DFT results

- In5S5Br in Pmn21: DFT (r2SCAN) average partial charge on indium by Bader partitioning 1.11 e, average partial charge on sulfur by Bader partitioning -0.98 e, average partial charge on bromine by Bader partitioning -0.65 e
- C6H15F4NS in P-1: r2SCAN+rVV10 formation enthalpy -0.48 eV per atom
- K2ScUSe4 in P2/m: hybrid DFT (HSE06) calculated band gap E_g 0.69 eV
- TiBrCl2 in Amm2: r2SCAN+U+rVV10 maximum integrated spin magnetization within an atomic sphere 0.75 Bohr magnetons, mean spin splitting ⟨ΔE_s⟩ of the filled bands (topmost 1 eV) 0.009 eV, avg. spin splitting (CBM to CBM + 1 eV) 0.006 eV, energy of the lowest competing magnetic order relative to the lowest altermagnetic order -0.2 meV per magnetic atom